## Mo (110), bare, reaction Mo(CO)6 → Mo(CO)5* + CO* at a full inhibitor layer of trimethylamine (bound by NMe3 → C3H8N* + ½ H2; 3.3 per nm²), less one molecule per cell,, 1.54 nm² slab cell, gas phase at 10 Pa
transition-state theory on optB88-vdW//r²SCAN+rVV10 results
remark: not checked against measurements; from a constrained structure, not a true saddle; the inhibitors move aside, over an unknown barrier; with estimated vibrations
lg(r_net / s⁻¹) per site, competing pathways excluded, T = 150 °C: 4.2
lg(r_net / s⁻¹) per site, competing pathways excluded, T = 250 °C: 4.2
lg(r_net / s⁻¹) per site, competing pathways excluded, T = 350 °C: 4.1

## Ru (0001), bare, reaction Ru(cymene)(chd) → C16H21Ru* + H* (by C-H scission; Ru(cymene)(chd) = (1,3-cyclohexadiene)(p-cymene)ruthenium) at a full inhibitor layer of butanethiol (bound by BuSH → C4H9S* + ½ H2; 5.7 per nm²), 1.57 nm² slab cell, gas phase at 10 Pa
transition-state theory on r²SCAN+rVV10 results
remark: not checked against measurements; from a constrained structure, not a true saddle; the final products' energy is unknown; with estimated vibrations
lg(r_net / s⁻¹) per site, competing pathways excluded, T = 150 °C: -71.6
lg(r_net / s⁻¹) per site, competing pathways excluded, T = 250 °C: -58.4
lg(r_net / s⁻¹) per site, competing pathways excluded, T = 350 °C: -49.5

## amorphous Si3N4 with 4.3 NH2 and 4.3 NH per nm², reaction [C5H7O2]* + Hf(NO3)4 → NO3* + [C5H7O2]Hf(NO3)3 at a full inhibitor layer of acetylacetone (enol) (bound by Hacac + NH2* → C5H7O2* + NH3; 3.4 per nm²), less one molecule per cell,, 1.16 nm² cell, gas at 10 Pa
transition-state theory on ωB97M-V//r²SCAN+rVV10 results
remark: not checked against measurements; from a constrained structure, not a true saddle; its edge-sharing tetrahedra may be unusually reactive; one patch of a glass that a learned potential made; the separated products may be too high; the slab has a lower form; with estimated vibrations
lg(r_net / s⁻¹) per site, competing pathways excluded, T = 150 °C: -18.7
lg(r_net / s⁻¹) per site, competing pathways excluded, T = 250 °C: -13.8
lg(r_net / s⁻¹) per site, competing pathways excluded, T = 350 °C: -12.1

## amorphous SiO₂ with 4.1×10¹⁴ OH/cm², reaction O-H* + HfCl4 → O-HfCl3* + HCl at a full inhibitor layer of dichlorodimethylsilane (bound by SiMe2Cl2 + H* → SiC2H6Cl* + HCl; 2.8 per nm²), 1.45 nm² slab cell, gas phase at 10 Pa
transition-state theory on optB88-vdW//r²SCAN+rVV10 results
remark: not checked against measurements; one patch of a glass that a learned potential made; the slab has a lower form; with estimated vibrations
lg(r_net / s⁻¹) per site, competing pathways excluded, T = 150 °C: -1.5
lg(r_net / s⁻¹) per site, competing pathways excluded, T = 250 °C: -1.3
lg(r_net / s⁻¹) per site, competing pathways excluded, T = 350 °C: -1.2

## bare C54-TiSi2(001), reaction hexyne → C6H9* + H* (by C-H scission; hexyne = 3-hexyne), 1.57 nm² cell, gas at 10 Pa
transition-state theory on optB88-vdW//r²SCAN+rVV10 results
remark: r2SCAN+rVV10 missed its lab check on sticking probabilities; assumes that the H is carried off; the adsorbed molecule has a nearly broken bond; the slab has a lower form
lg(r_net / s⁻¹) per site, competing pathways excluded, T = 150 °C: 4.4
lg(r_net / s⁻¹) per site, competing pathways excluded, T = 250 °C: 4.4
lg(r_net / s⁻¹) per site, competing pathways excluded, T = 350 °C: 4.4
lg(r_net / s⁻¹) per site, competing pathways excluded, T = 450 °C: 4.3

## Cu (111), bare, reaction Hf(OiPr)4 → C12H27HfO4* + H* (by C-H scission; Hf(OiPr)4 = tetraisopropoxohafnium) at a full inhibitor layer of acetylacetone (enol) (bound by Hacac → C5H7O2* + ½ H2; 2.7 per nm²), 1.48 nm² slab cell, gas phase at 10 Pa
transition-state theory on r²SCAN+rVV10 results
remark: not checked against measurements; a product has no bond to the surface, and might desorb; an unconfirmed saddle; the inhibitors move aside, over an unknown barrier; with estimated vibrations
lg(r_net / s⁻¹) per site, competing pathways excluded, T = 150 °C: -4.0
lg(r_net / s⁻¹) per site, competing pathways excluded, T = 250 °C: -4.0
lg(r_net / s⁻¹) per site, competing pathways excluded, T = 350 °C: -4.0

## amorphous HfO₂ with 6.7×10¹⁴ OH/cm², reaction Hf(NEtMe)4 → HfC12H32N4(H)* (in which the surface's O-H bond parts, with what it took from the surface in brackets; Hf(NEtMe)4 = tetrakis(ethylmethylamido)hafnium) at a full inhibitor layer of butylphosphonic acid (bound by BuPO3H2 + OH* → PC4H10O3* + H2O; 3.3 per nm²), 1.19 nm² slab cell, gas phase at 10 Pa
transition-state theory on r²SCAN+rVV10 results
remark: not checked against measurements; an unconfirmed saddle; one patch of a glass that a learned potential made; the product can fall back, so it assumes a further step that takes 1 s; with estimated vibrations
lg(r_net / s⁻¹) per site, competing pathways excluded, T = 150 °C: -19.9
lg(r_net / s⁻¹) per site, competing pathways excluded, T = 250 °C: -20.0
lg(r_net / s⁻¹) per site, competing pathways excluded, T = 350 °C: -20.1

## amorphous InGaZnO₄ with 6.9×10¹⁴ OH/cm², reaction SiMe3(NMe2) → SiMe3* + NMe2* (SiMe3(NMe2) = (dimethylamino)trimethylsilane), 1.16 nm² slab cell, gas phase at 10 Pa
transition-state theory on r²SCAN+rVV10 results
remark: this method missed its lab check on sticking probabilities; a lower path may exist; one patch of a glass that a learned potential made; the product can fall back, so it assumes a further step that takes 1 s; the slab has a lower form; with estimated vibrations
lg(r_net / s⁻¹) per site, competing pathways excluded, T = 150 °C: -2.2
lg(r_net / s⁻¹) per site, competing pathways excluded, T = 250 °C: -2.8
lg(r_net / s⁻¹) per site, competing pathways excluded, T = 350 °C: -4.9
lg(r_net / s⁻¹) per site, competing pathways excluded, T = 450 °C: -6.5